Simulation summary

Crystal  Space group  Case  Method  Workfunction [eV]
cubic Rh3In3Ge4  Im-3m, #229  (110) facet  DFT-r2SCAN  4.2